Simulation summary

| crystal | symmetry | system | functional | remark | result |
|---|---|---|---|---|---|
| Cd1 S3 Se3 Zn5 | P3m1, #156 | +1.5% [1-100]/[11-20] shear strain | PBE | - | directionally averaged hole effective mass (harmonic mean) 0.337 m_e; energy difference ΔE with respect to the unstrained lattice 0.477 meV/atom; τ_shear 0.450 GPa |
| Cu2PbO2 | C2/c | - | PBEsol | doubtful | directionally averaged hole effective mass (harmonic mean) 1.343 m_e |
| As1 Br1 Sn2 | Pmn21, #31 | - | rev-vdW-DF2 | doubtful: the gap is so narrow that the bands may be inverted | directionally averaged hole effective mass (harmonic mean) 0.284 m_e |
| pyrite-type ruthenium(IV) sulfide | Pa-3, #205 | uniaxial strain ε = -1.5% along [111] | PBE | - | directionally averaged hole effective mass (harmonic mean) 0.981 m_e; energy difference ΔE with respect to the unstrained lattice 2.684 meV/atom; uniaxial stress (tension positive) -3.695 GPa |
| Hf1 O8 Sn3 | I-42m, #121 | under an applied pressure of 7.5 GPa | PBEsol | - | directionally averaged hole effective mass (harmonic mean) 1.797 m_e |
| Bi4 Sn1 Te7 | P-3m1, #164 | biaxially strained by +3.6% in the (0001) plane, cell otherwise fixed | rev-vdW-DF2 | doubtful: the gap is so narrow that the bands may be inverted | directionally averaged hole effective mass (harmonic mean) 0.137 m_e |
| ordered Ge1.5Si1.5N4 | R3, #146 | biaxially strained by +2% in the (10-10) plane, cell otherwise fixed | PBEsol | doubtful | directionally averaged hole effective mass (harmonic mean) 1.270 m_e; energy difference ΔE with respect to the unstrained lattice 13.82 meV/atom |
| ordered W0.25Mo0.75Te2 | Imm2, #44 | -3.6% (001) biaxial strain | rev-vdW-DF2 | doubtful | directionally averaged hole effective mass (harmonic mean) 0.601 m_e; energy difference ΔE with respect to the unstrained lattice 23.00 meV/atom |
| AlB3N4 | Pm | -2% uniaxial strain along [100] | rev-vdW-DF2 | doubtful | directionally averaged hole effective mass (harmonic mean) 0.984 m_e |
| K1 Na1 O3 Ti1 | C2/c, #15 | - | PBEsol | doubtful | directionally averaged hole effective mass (harmonic mean) 2.362 m_e |
| Pb2ZrTiO6 | P4mm | -3.6% biaxial strain in the (100) plane, other dimensions held | PBE | - | directionally averaged hole effective mass (harmonic mean) 0.468 m_e; energy difference ΔE with respect to the unstrained lattice 26.82 meV/atom; average of the two in-plane principal stresses (tension taken as positive) -8.965 GPa |
| ordered Sn0.75Ge0.25O2 | C2/m, #12 | - | r2SCAN | - | directionally averaged hole effective mass (harmonic mean) 1.454 m_e |